Simulation summary

HISS run on rhombohedral RaCaSe2 (R-3m, rhombohedral) (remark: without LO-TO splitting) finished: highest zone-center phonon = 201 cm⁻¹
PET-OMat-S+D3(BJ) (machine-learned potential) run on rhombohedral ordered In0.6Al0.4P0.4As0.6 (R3m, rhombohedral) (remark: without LO-TO splitting) finished: highest zone-center phonon = 436 cm⁻¹
GFN1-xTB (tight binding) run on tetragonal ordered GaP0.8Sb0.2 (I-4m2, tetragonal), on the lattice of In5P4Sb (remark: without LO-TO splitting) finished: highest zone-center phonon = 262 cm⁻¹
SevenNet-0 (machine-learned potential) run on cubic HfNiBi (F-43m, cubic), +1.5% biaxial strain in the (110) plane (remark: without LO-TO splitting) finished: highest zone-center phonon = 171 cm⁻¹
r2SCAN run on trigonal AuAl3P4 (P3m1, trigonal) (remark: without LO-TO splitting) finished: highest zone-center phonon = 447 cm⁻¹
r2SCAN run on tetragonal InSb2O4Br (P4/mmm, tetragonal) (remark: without LO-TO splitting) finished: highest zone-center phonon = 567 cm⁻¹
MACE-MPA-0 (machine-learned potential) run on TiNi5 (Cmmm), -2% uniaxial strain along [001] (remark: without LO-TO splitting) finished: highest zone-center phonon = 265 cm⁻¹
r2SCAN run on rhombohedral MgSnO3 (R-3c, rhombohedral) (remark: without LO-TO splitting) finished: highest zone-center phonon = 718 cm⁻¹